DFT results

Formula, Symmetry, Method, Formation enthalpy [eV/atom], experimental value
cubic double perovskite Cs₂KInCl₆, -, r2SCAN+rVV10, -2.06, -
ThRh3Ga2, P6/mmm, r2SCAN+rVV10, -0.88, -
Ge₂TeI₂, P-3m1, vdW-DF-cx, -0.22, -
CdGa₂SiN₄, I-42m, HSE06, -0.54, -
CsCl-type MgAu, -, r²SCAN, -0.61, -
tetragonal silicon(IV) sulfide, -, HSE06, -0.71, "SiS2 (Ibam): formation enthalpy -250.6 kJ/mol, or -0.8658 eV/atom (298 K)"
Nb₃Re, P4/mmm, PBEsol, -0.17, -
sodium hexafluoroarsenate(V), Fm-3m, r²SCAN, -2.57, -
RbTaB6O12, R3, r2SCAN+rVV10, -2.67, -
Bi2Ti2S5, P-6m2, r2SCAN+D4, -0.99, -
RaPd₃Ga₂, P6/mmm, r²SCAN, -0.70, -
BaMnZnP₂, I-4m2, r2SCANh, -0.96, -
BST 50/50, Cm, r2SCAN+rVV10, -3.51, -
BiSF, Pnma, r2SCAN+rVV10, -1.37, -
YCuTe₂, P3m1, HSE06, -1.12, -
Ba₂PdTe, R-3m, r2SCAN+rVV10, -1.21, -
SrMgSi, P4/nmm, rev-vdW-DF2, -0.44, -
NdAu₂Si₂, I4/mmm, r²SCAN, -0.66, -
W₂Se₃S, P-6m2, optB86b-vdW, -0.62, -
Y₂NbRu₂Os, P4/mmm, PBEsol, -0.21, -
CuPt₃O₄, Pmmm, r²SCAN, -0.50, -
GeOsS, P2/m, r²SCAN, -0.07, -
CaCuGe, P6₃/mmc, r²SCAN, -0.49, -
LiTiPdIn, F-43m, r²SCAN, -0.52, -
Rb₃BP₂, C2/c, r2SCAN+rVV10, -0.54, -
Ga3AlN4, Pmm2, HSE06, -0.78, -
sodium metaborate, P2₁/c, PBEsol, -2.26, "NaBO2 (R-3c): formation enthalpy -975.7 kJ/mol, or -2.528 eV/atom (298 K)"
Rb3TlF4, Pm-3m, r²SCAN, -2.61, -
Zr₂B₂C, R-3m, PBE, -0.93, -
Na2Nb2TeS3, P3m1, r²SCAN, -1.22, -
PbCl2-type tin(II) chloride, -, r2SCAN+rVV10, -1.22, formation enthalpy -325.1 kJ/mol (298 K)
Nb₂Mo₂O₁₁, C2, r2SCAN+rVV10, -2.46, -